Computed values

| Crystal | System | Theory | Remark | Result |
|---|---|---|---|---|
| clean AlN(101̄0) | ordered monolayer of the carboxylic acid C9H18O2 (R-COOH → RCOO* + H*, R = octyl, H* on a surface anion), Γ = 3.24 molecules nm⁻², 1/cell | BEEF-vdW on rev-vdW-DF2 geometries | not checked against measurements | grafting energy per molecule from the vapour onto the ungrafted surface (favourable when negative) -4.86 eV |
| clean rutile SnO₂(110) | ordered monolayer of the thiol C6H6S (R-SH → RS* + H*, R = phenyl, H* on a surface anion), Γ = 2.33 molecules nm⁻², 1/cell | rev-vdW-DF2 | not checked against measurements; sensitive to the slab's thickness | grafting energy per molecule from the vapour onto the ungrafted surface (favourable when negative) -2.28 eV; ΔE_rxn per unit area (vs uncoated surface + gas, negative if exothermic) -5.3 eV/nm² |